Sr2SbCl (R-3m, rhombohedral)
functional: r2SCAN+D3(BJ)
computed bandgap energy: 1.4 eV

K3VO8 (I-42m, tetragonal)
functional: DD-RSH-CAM
computed bandgap energy: 6.2 eV

ordered AgGaS1.5Te0.5 (C2, monoclinic)
functional: DD-RSH-CAM
computed bandgap energy: 2.3 eV

Ta2O5 (Pmmn, orthorhombic), [010] axis strained uniaxially by +1.5%
functional: DFT (r2SCAN)
computed bandgap energy: 2.8 eV
experiment: unstrained Ta2O5 (phase not stated): band gap 3.9 eV

MgSe2 (R-3m)
functional: DFT (LDA)
computed bandgap energy: 0.0 eV

NbSi3CGe3 (Amm2, orthorhombic)
functional: DFT (PBEsol)
computed bandgap energy: 0.0 eV

TlNbOBr4 (C2, monoclinic), applied [010]–[100] shear of +3.6%
functional: DFT (LDA)
computed bandgap energy: 1.0 eV

InS (P63/mmc, hexagonal)
functional: sX-LDA
computed bandgap energy: 1.1 eV
experiment: InS (orthorhombic, Pnnm): band gap 1.9 eV

Mg2Cd2HgTe5 (Imm2), +1.6% biaxial strain in the (100) plane
functional: ωB97X
remark: doubtful: the k-mesh, or the interpolation on it, may be too coarse
computed bandgap energy: 6.3 eV

ScAl2N3 (P3m1, trigonal), pressurized to 4 GPa
functional: HSE12
computed bandgap energy: 4.5 eV

Na2CoSnO4 (P2/m, monoclinic)
functional: DFT (PBEsol)
computed bandgap energy: 0.0 eV

NaSrInF6 (P312), at 7.5 GPa
functional: rMS-RPBEl
computed bandgap energy: 6.3 eV

BSe (R-3m, rhombohedral), same cell size and shape as BS
functional: DD-r2SCANH
remark: doubtful: a control may not isolate what it is meant to, or may not be quite as described
computed bandgap energy: 2.9 eV

Fr2MnCdBrCl5 (Cm, monoclinic)
functional: r2SCAN+rVV10
computed bandgap energy: 3.3 eV

HfV3C2N2 (Pmmm)
functional: hybrid DFT (HSE06)
computed bandgap energy: 0.0 eV

TaTi3Si4 (Pmm2, orthorhombic)
functional: hybrid DFT (HSE06)
computed bandgap energy: 0.0 eV